Calculated properties

[optB88-vdW on rev-vdW-DF2 geometries] clean Ag(111), ordered monolayer of the carboxylic acid C5H10O2 (R-COOH → RCOO* + ½ H2, R = butyl), coverage 5.56 molecules nm⁻², 2 per surface cell (remark: not checked against measurements; noisy by about 0.05 eV): work function of the uncoated surface = 4.79 eV
[optB88-vdW//r2SCAN+rVV10] clean Ru(0001), MoCl5 adsorbed on a full inhibitor layer of acetylacetone (enol) (bound by Hacac → C5H7O2* + ½ H2; 2.5 per nm²), less one molecule per cell,, lateral cell area: 1.57 nm² (remark: not checked against measurements): molecular adsorption energy (negative if bound) = -2.75 eV
[DFT-r2SCAN] indium gallium zinc oxide (InGaZnO₄) (space group P2/m), defect pair of substitutional N on the O site and substitutional Si on the Ga site, cation-ordered structure, lowest-energy configuration for each charge state (remark: the supercell may bias an open shell's anisotropy; not checked against measurements): lowest principal value of the elastic dipole (positive if it expands the crystal) (charge +1, Fermi level at the valence band top) = -5.8 eV, middle principal value of the elastic dipole (positive if it expands the crystal) (charge +1, Fermi level at the valence band top) = -3.2 eV, highest principal value of the elastic dipole (positive if it expands the crystal) (charge +1, Fermi level at the valence band top) = 4.5 eV
[HSE06-D3(BJ)//r2SCAN+rVV10 with a ωB97M-V cluster correction] H/Si(001)-(2×1), reaction Cl(g) + H* → HCl(g) (abstraction by a radical) at a surface Ge atom next to Si, 2.36 nm² slab cell (remark: not checked against measurements): reaction energy (from the separated reactants to the separated products) = -1.35 eV, reaction energy (from the separated reactants to the adsorbed products, before desorption) = -1.55 eV, desorption energy of the gaseous product = 0.19 eV
[r2SCAN + spin-orbit coupling] LaRuSi (space group P4/nmm), cell and coordinates from the r²SCAN meta-GGA: product ρλ of resistivity and mean free path (constant mean free path, along a) = 17.9 ×10⁻¹⁶ Ω m², product ρλ of resistivity and mean free path (constant mean free path, along c) = 12.5 ×10⁻¹⁶ Ω m², product ρλ of resistivity and mean free path (constant mean free path, from the conductivity's mean over directions) = 15.7 ×10⁻¹⁶ Ω m²
[optB88-vdW//r2SCAN+rVV10] clean W(110), reaction MoOCl4 → MoOCl3* + Cl* at a full inhibitor layer of (dimethylamino)trimethylsilane (bound by SiMe3(NMe2) → SiC5H14N* + ½ H2; 2.0 per nm²), less one molecule per cell,, lateral cell area: 1.48 nm² (remark: not checked against measurements; its electronic state is in doubt): transition-state energy (relative to the separated reactants) = -6.15 eV
[HSE06 on r2SCAN+rVV10 geometries] polar orthorhombic (Pca2_1) ZrO₂, La on 6.25% of cation sites, compensating O vacancies on 1.56% of O sites, uncompensated O vacancies on 1.56% of O sites, at zero stress, one Zr₃₀La₂O₆₂ SQS realization, spatially uniform switching, roles of polar and spacer layers exchanged: theoretical band gap (at the transition state) = 1.50 eV
[PBE0-D3(BJ)//ωB97X-D3(BJ)] the gas-phase dissociative ionization e⁻ + SiH2(NCMe) → SiH2 + MeCN⁺ + 2 e⁻, NCMe: acetonitrile (remark: not checked against measurements): thermochemical threshold energy at 0 K = 12.86 eV
[LAK + a wind-force scattering model] Os₂Al₃ (space group I4/mmm), vacancy-mediated Os self-diffusion jump, jump distance 3.03 Å, fractional displacement (0, 0, 0.21) (remark: the same calculation in r2SCAN missed its lab check; its sign is often wrong in transition metals): electron-wind coefficient K, the wind's effective charge times the resistivity (negative if pushed along the electron flow) (current along the jump) = -232 μΩ cm
[DFT-r2SCAN] B_Si substitutional defect at the coincidence interface formed by the Si-terminated (111) surfaces of CoSi₂ and zinc-blende SiC, on the most strongly compressed Si site, 1.10 nm²/solute, 9:13 matched surface cells, rotated 13.9°, SiC strained by 1.5%/1.5% (remark: not checked against measurements; an idealized interface, with no sites tried inside the SiC): segregation energy from a substitutional site in bulk CoSi2 (negative if bound) = -0.02 eV
[r2SCAN+rVV10] rearranged amorphous SiO₂ with free OH groups after adsorption of 5.5 HF/nm², lateral cell area of 1.45 nm² (remark: a rebuilt layer, which a real surface needn't reach; from a provisional projection; one patch of a glass that a learned potential made): mean F-Si ICOHP (added F bonded to 1 Si) = -8.96 eV, mean F-Si bond order ICOBI (added F bonded to 1 Si) = 0.66
[r2SCAN with semicore states] amorphous In-Ga oxide (In:Ga = 2:1), O atom (bonded to 3 In and 1 Ga at 1.87 to 2.33 Å), defect-free, quenched sample 1 (remark: such values missed their lab check; a learned potential made the glass): quadrupole coupling C_Q of ¹⁷O = 2.79 MHz
[binary-encounter-Bethe (BEB) theory on Hartree-Fock orbitals with an ωB97M-V threshold] gaseous RuCp(allyl), name: (allyl)(cyclopentadienyl)ruthenium (remark: not checked against measurements; Hartree-Fock's electronic state may differ from DFT's): total electron-impact ionization cross section at 50 eV = 23.0 Å², total electron-impact ionization cross section at 70 eV = 24.2 Å², total electron-impact ionization cross section at 100 eV = 23.6 Å², total electron-impact ionization cross section at 200 eV = 18.8 Å², total electron-impact ionization cross section at 500 eV = 11.1 Å², total electron-impact ionization cross section at 1000 eV = 6.71 Å²
[DFT-r2SCAN] 2H-tungsten(IV) selenide (space group P6₃/mmc), defect pair of substitutional O on the Se site and substitutional P on the Se site, 2H polytype, at the measured lattice, charge -1, atom: O with 3 W at 2.07 to 2.08 Å, part of the defect: Bader charge of O (ground state) = -1.10 e
[PBE0-D3(BJ)/SMD//B3LYP-D4 with no outer waters] aqueous complexation reaction [Co(H₂O)₆]³⁺ + CH₂N₅⁻ = [Co(CH₂N₅)(H₂O)₅]²⁺ + H₂O, ligand, in any protonation state: 5-aminotetrazolate (remark: the same calculation in ωB97M-V/SMD missed its lab check; the method's mean absolute error on like measurements is 8.8 log units; a ligand is largely a radical, so the oxidation state is only formal): log10 of the binding constant at 25 °C = 31.2
[B3LYP-D4/C-PCM] first intermediate in the aqueous cleavage of the Si-Ge bond of Si(OSiH3)2(GeH3)-GeH3 (a cluster model of SiGe under its native oxide) by OH⁻, 3 further explicit waters, etchant at 1 mol/L, associative path; at this point: adduct: Si-Ge distance (bond to the leaving group) = 2.591 Å